clean (111) facet of Cu₂O, ordered monolayer of the phosphonic acid C12H11O3P (R-PO(OH)2 → RPO3H* + H*, R = biphenyl-4-yl, H* on a surface anion) / r²SCAN+rVV10 on rev-vdW-DF2 geometries (remark: not checked against measurements; a non-stoichiometric surface may be more stable; a small difference, which magnifies errors; at one density or more, not every molecule is bonded to the surface; at one density or more, protons moved, so the layer isn't quite the equation's product; at one density or more, includes a rearrangement of the surface) / grafting energy per additional molecule between grafting densities of 3.23 and 4.84 nm⁻² (negative = favourable): -2.4 eV
pristine Ru(0001), inhibitor layer of acetone (bound by acetone → C3H5O* + ½ H2), in-plane cell area 1.57 nm² / optB88-vdW//r²SCAN+rVV10 (remark: r2SCAN+rVV10 missed its lab check on layers' densities and losses) / reaction energy per added molecule from 0 to 0.6 per nm²: -1.02 eV / reaction energy per added molecule from 0.6 to 1.3 per nm²: -1.02 eV / reaction energy per added molecule from 1.3 to 1.9 per nm²: -0.89 eV / reaction energy per added molecule from 1.9 to 2.5 per nm²: -0.95 eV / reaction energy per added molecule from 2.5 to 3.8 per nm²: -0.87 eV / reaction energy per added molecule from 3.8 to 4.4 per nm²: -0.54 eV
bare Cu(100), ordered monolayer of the alkyne C10H18 (R-C≡CH → RCC* + ½ H2, R = octyl) / rev-vdW-DF2 (remark: not checked against measurements; a small difference, which magnifies errors) / grafting energy per additional molecule between grafting densities of 3.94 and 4.51 nm⁻² (negative = favourable): -1.2 eV / grafting energy per additional molecule between grafting densities of 4.51 and 5.26 nm⁻² (negative = favourable): -1.6 eV
a-Al₂O₃ (7.2 OH/nm²), inhibitor layer of 1-hexyne (bound by BuCCH + H* → C6H11*), in-plane cell area 1.11 nm² / r²SCAN+rVV10 (remark: this method missed its lab check on layers' densities and losses; one patch of a glass that a learned potential made; sensitive to the site; the slab has a lower form; this layer may not form) / reaction energy per added molecule from 0 to 0.9 per nm²: -2.13 eV / reaction energy per added molecule from 0.9 to 1.8 per nm²: -2.06 eV / reaction energy per added molecule from 1.8 to 2.7 per nm²: -1.82 eV / reaction energy per added molecule from 2.7 to 3.6 per nm²: -1.77 eV / reaction energy per added molecule from 3.6 to 4.5 per nm²: -1.34 eV
clean tungsten (110) surface, ordered monolayer of the sulfonic acid C12H26O3S (R-SO3H → RSO3* + ½ H2, R = dodecyl) / rev-vdW-DF2 (remark: not checked against measurements; a small difference, which magnifies errors) / grafting energy per additional molecule between grafting densities of 3.54 and 4.04 nm⁻² (negative = favourable): -3.9 eV / grafting energy per additional molecule between grafting densities of 4.04 and 4.72 nm⁻² (negative = favourable): -3.9 eV
bare Mo(110), inhibitor layer of 1,2,4-triazole (bound by triazole → C2H3N3*), 1.54 nm² cell / optB88-vdW//r²SCAN+rVV10 (remark: r2SCAN+rVV10 missed its lab check on layers' densities and losses) / reaction energy per added molecule from 0 to 0.7 per nm²: -4.46 eV / reaction energy per added molecule from 0.7 to 1.3 per nm²: -4.52 eV / reaction energy per added molecule from 1.3 to 2 per nm²: -4.91 eV / reaction energy per added molecule from 2 to 2.6 per nm²: -4.33 eV / reaction energy per added molecule from 2.6 to 3.3 per nm²: -2.24 eV
WO₃(001) (monoclinic, clean surface), ordered monolayer of the phosphonic acid C11H25O4P (R-PO(OH)2 → RPO3H* + H*, R = 11-hydroxyundecyl, H* on a surface anion) / r²SCAN+rVV10 on rev-vdW-DF2 geometries (remark: not checked against measurements; a small difference, which magnifies errors; at one density or more, protons moved, so the layer isn't quite the equation's product) / grafting energy per additional molecule between grafting densities of 1.84 and 3.69 nm⁻² (negative = favourable): -3.0 eV
HfO₂(-111) (monoclinic, clean surface), ordered monolayer of the carboxylic acid C13H23F3O2 (R-COOH → RCOO* + H*, R = 12,12,12-trifluorododecyl, H* on a surface anion) / BEEF-vdW on rev-vdW-DF2 geometries (remark: not checked against measurements; a small difference, which magnifies errors) / grafting energy per additional molecule between grafting densities of 2.29 and 4.58 nm⁻² (negative = favourable): -1.1 eV